Computed values

We ran r²SCAN on Ti2Mn3Te4 in Cm (remark: doubtful: it includes the strain energy of another functional's geometry) and found that its ΔH_mix relative to Ti5Te4 (I4/m) and Mn5Te4 (I4/m) is -161.2 meV/atom.